With r2SCAN+U, we obtain for Sr₃MnO₅ [P4/nmm] a density ρ of 5.30 g/cm3 and an E_hull (compound itself excluded from the hull) of 5 meV per atom.